Calculated properties

rhombohedral LiBiO3 (space group R-3c) | MACE-MPA-0 (machine-learned potential) | G_VRH 50.53 GPa | E_VRH 130.6 GPa | elastic stiffness c11 180.1 GPa | elastic stiffness c12 76.59 GPa | elastic stiffness c13 70.44 GPa | elastic stiffness c33 153.0 GPa
monoclinic ordered HgSe0.25Te0.375S0.375 (space group Pm) | Stillinger-Weber (force field) | G_VRH 16.96 GPa | E_VRH 45.82 GPa | ν (Hill average) 0.351 | vL (polycrystal) 3.028 km/s | transverse elastic wave velocity in the polycrystal 1.450 km/s | elastic-constant Debye temperature TD 158.3 K
zinc-blende GaAs (space group F-43m) | GFN1-xTB (tight binding) | G_VRH 29.75 GPa | E_VRH 75.78 GPa | energy relative to wurtzite -4.92 meV/atom; vs observed: shear modulus = 46.6 GPa, Young's modulus = 117 GPa
cinnabar CdTe (space group P3_121), lattice parameters set to HgTe values | SevenNet-0 (machine-learned potential) (remark: doubtful) | G_VRH 11.34 GPa | E_VRH 30.75 GPa | elastic stiffness c11 49.07 GPa | elastic stiffness c12 23.81 GPa | elastic stiffness c13 29.39 GPa | elastic stiffness c33 61.81 GPa; vs observed: unstrained CdTe (F-43m): shear modulus = 14 GPa (polycrystal, 298 K), Young's modulus = 38.4 GPa
tetragonal Sr2InVO6 (space group P4/mmm) | PET-OMAD-S (machine-learned potential) | G_VRH 69.64 GPa | E_VRH 180.7 GPa | elastic stiffness c11 276.9 GPa | elastic stiffness c12 96.00 GPa | elastic stiffness c13 78.93 GPa | elastic stiffness c33 276.4 GPa
hexagonal InAuTe (space group P6_3/mmc) | PBEsol | G_VRH 10.27 GPa | E_VRH 28.32 GPa | ν (Hill average) 0.379 | vL (polycrystal) 2.398 km/s | transverse elastic wave velocity in the polycrystal 1.060 km/s | elastic-constant Debye temperature TD 119.3 K
trigonal ordered In1.5Al1.5N2As (space group P3m1) | MACE-MPA-0 (machine-learned potential) | G_VRH 38.32 GPa | E_VRH 102.0 GPa | elastic stiffness c11 140.7 GPa | elastic stiffness c12 75.84 GPa | elastic stiffness c13 72.17 GPa | elastic stiffness c33 188.2 GPa
TiRuO4 (space group P-421m) | SevenNet-0 (machine-learned potential) | G_VRH 68.44 GPa | E_VRH 186.3 GPa | elastic stiffness c11 258.1 GPa | elastic stiffness c12 203.9 GPa | elastic stiffness c13 191.3 GPa | elastic stiffness c33 331.9 GPa